| compound | system | method | remark | result |
|---|---|---|---|---|
| cubic PrCd (110) on a cubic copper (111) substrate | - | r2SCAN+rVV10 | - | work of separation 2.56 J m-2; smallest cross-interface atomic separation 2.59 Å; contact potential difference Φ(film) − Φ(substrate) -1.38 eV |
| titanium carbide (100)–1L-SnS interface | - | r2SCAN+rVV10 | - | unrelaxed separation energy per unit area 0.607 J m-2; out-of-plane spacing between the 2D layer and the electrode 2.953 Å; work function Φ of the contact 4.639 eV; vacuum level (VL) shift due to the added sheet -0.126 eV |
| a-Dy$_{0.9}$Al$_{0.1}$O$_{1.09}$N$_{0.27}$/silicon interface | - | dielectric-dependent PBE0 | a learned potential made the glass; this method failed its lab check; 4f levels left out | computed E$_{g}$ (insulator) 3.889 eV |
| film of nickel monosilicide on beryllium telluride (001) | - | r2SCAN with HSE06 band edges | this method failed a lab check: a barrier's change between two contacts on one III–V crystal; this method failed a lab check: a barrier's change between two nitrides or other such compounds on Si or Ge | Schottky barrier Φ$_{n}$ 1.88 eV; Schottky barrier Φ$_{p}$ 0.53 eV |
| Pnma GeSe(100) on I4/mmm Ca4Sb2O(001) | - | r2SCAN+rVV10 with HSE06 band edges | - | valence band offset of the film with respect to the substrate -0.39 eV; conduction band offset of the film with respect to the substrate -0.42 eV |
| Cmcm InBr(010) on Ibam Ba2ZnSb2(010) | - | r2SCAN+rVV10 | - | work of separation 0.51 J m-2; smallest cross-interface atomic separation 3.05 Å; interfacial dipole energy 0.80 eV |
| tetragonal platinum manganese (110) on a rhombohedral bismuth (0001) substrate | - | r2SCAN+rVV10 | - | work of separation 1.49 J m-2; smallest cross-interface atomic separation 2.68 Å; contact potential difference Φ(film) − Φ(substrate) 0.45 eV |
| crystalline HfMg/a-ZrO$_{2}$ interface | - | r²SCAN | a learned potential made the glass; this method failed its lab check | eWF 3.605 eV |
| film of barium on cadmium sulfide (0001) | - | r2SCAN with HSE06 band edges | this method failed a lab check: a barrier's change between two contacts on one III–V crystal; this method failed a lab check: a barrier's change between two nitrides or other such compounds on Si or Ge | Schottky barrier Φ$_{n}$ -0.33 eV; Schottky barrier Φ$_{p}$ 2.49 eV |
| Pnma LaFeO3(100) on Fd-3m MgAl2O4(110) | - | r2SCAN+rVV10 | - | work of separation 2.96 J m-2; smallest cross-interface atomic separation 1.81 Å; interfacial dipole energy -0.52 eV |
| cubic sodium iodide (100)/trigonal germanium dioxide (10$\bar{1}$1) interface | - | r2SCAN+rVV10 with HSE06 band edges | - | valence band offset of the film with respect to the substrate 2.49 eV; conduction band offset of the film with respect to the substrate 1.53 eV |
| hexagonal yttrium disilicide (10$\bar{1}$1) on a tetragonal silver pertechnetate (001) substrate | - | r2SCAN+rVV10 | this method failed a lab check: work of separation | work of separation 2.24 J m-2 |
| interface of SiGe (Ge fraction 0.65625) with SiGe (Ge fraction 0.34375) (substrate: Si$_{0.5}$Ge$_{0.5}$(001)) | - | HSE06 + SOC | - | conduction band offset of the second layer with respect to the first layer -0.255 eV; valence band offset of the first layer with respect to the second layer 0.260 eV; computed E$_{g}$(first layer) 0.911 eV; computed E$_{g}$(second layer) 0.916 eV |
| monoclinic CuAl (001) on a tetragonal barium peroxide (001) substrate | - | r2SCAN+rVV10 | - | smallest cross-interface atomic separation 1.71 Å; interfacial dipole energy -0.75 eV |
| hafnium oxide (110) (polar orthorhombic hafnia type) covered by platinum (001) | - | r2SCAN+rVV10 | - | vertical distance across the interface 2.09 Å |
| tetragonal Nb$_{5}$Te$_{4}$ (100) on a cubic lutetium oxide (110) substrate | - | r2SCAN+rVV10 | this method failed a lab check: work of separation | work of separation 0.48 J m-2 |
| cubic PtSn$_{2}$ (110) on a rhombohedral praseodymium aluminate (10$\bar{1}$4) substrate | - | r2SCAN+rVV10 | this method failed a lab check: work of separation | work of separation 0.75 J m-2 |
| N in place of Si at the interface of Er3Si5(11-21) on Si(001) | 1.69×10¹⁴ per cm² | r²SCAN | another sort of site lies lower; a lone dopant may differ; an idealized interface; this method failed its lab check | ΔΦ$_{Bn}$ (doped − undoped) -0.03 eV |
| P21/c La2Si2O7(011) on Pm-3m LaAlO3(110) | - | r2SCAN+rVV10 with HSE06 band edges | - | valence band offset of the film with respect to the substrate -0.93 eV; conduction band offset of the film with respect to the substrate 1.15 eV |
| cubic Ti$_{3}$InN (100) on a hexagonal silver aluminate (10$\bar{1}$0) substrate | - | r2SCAN+rVV10 | this method failed a lab check: work of separation | work of separation 2.22 J m-2 |
| interface of HgCdS (Hg fraction 0.125) with ZnCdS (Zn fraction 0.75) (substrate: GaAs(001)) | - | HSE06 + SOC | - | conduction band offset of the second layer with respect to the first layer 0.877 eV; valence band offset of the first layer with respect to the second layer 0.066 eV; computed E$_{g}$(first layer) 1.784 eV; computed E$_{g}$(second layer) 2.727 eV |
| Al0.5Ga0.5Sb/In0.125Ga0.875Sb on Al0.5Ga0.5Sb(001) | - | HSE06 + SOC | - | conduction band offset of the second layer with respect to the first layer -0.494 eV; valence band offset of the first layer with respect to the second layer -0.262 eV; computed E$_{g}$(first layer) 1.190 eV; computed E$_{g}$(second layer) 0.434 eV |
| Ga_Si substitutional impurity at the TiSi(001)∥Si(111) interface | 1.95×10¹⁴ per cm² | r²SCAN | an idealized interface; this method failed its lab check | Schottky barrier height for electrons 0.61 eV; p-type SBH 0.16 eV |
| film of Y$_{3}$Ge$_{5}$ on c-BN (110) | - | r²SCAN | - | interface energy E$_{int}$ 2.30 J m-2 |
| Fm-3m GeTe(111) on P-3m1 HfS2(0001) | - | r2SCAN+rVV10 with HSE06 band edges | - | valence band offset of the film with respect to the substrate 1.84 eV; conduction band offset of the film with respect to the substrate 0.28 eV |
| a-Hf$_{0.7}$Si$_{0.3}$O$_{1.45}$N$_{0.36}$/gallium nitride interface | - | r2SCAN with hybrid band edges | a learned potential made the glass | valence band offset (VBO, barrier for holes from the semiconductor into the insulator) -0.006 eV |
| P-3m1 La2O3(01-11) on Pmc21 AlGaN2(100) [wurtzite (11-20)] | - | r2SCAN+rVV10 with HSE06 band edges | - | valence band offset of the film with respect to the substrate -1.06 eV; conduction band offset of the film with respect to the substrate -0.17 eV |
| tantalum nitride (10$\bar{1}$0) (P$\bar{6}$m2) on a cubic cadmium sulfide (100) substrate | - | r2SCAN+rVV10 | this method failed a lab check: work of separation | work of separation 0.61 J m-2 |
| hafnium oxide (101) (tetragonal zirconia type) covered by tungsten (110) | - | r2SCAN+rVV10 | - | vertical distance across the interface 1.63 Å |
| WSi2 on AlGaAs2(001) | - | r2SCAN with HSE06 band edges | this method failed a lab check: a barrier's change between two contacts on one III–V crystal; this method failed a lab check: a barrier's change between two nitrides or other such compounds on Si or Ge | Schottky barrier Φ$_{n}$ 0.92 eV; Schottky barrier Φ$_{p}$ 0.82 eV |
| tetragonal copper gallium diselenide (110)/cubic gallium phosphide (110) interface | - | r2SCAN+rVV10 with dielectric-dependent hybrid r2SCAN band edges | - | valence band offset of the film with respect to the substrate 0.29 eV |
| Ti-terminated aluminium diboride-type titanium diboride (0001) covered by palladium (111) | - | r2SCAN+rVV10 | this method failed its lab check | work of separation 5.78 J m-2; work of adhesion (capped at twice the metal surface energy) 3.78 J m-2; θ$_{c}$ 0 ° |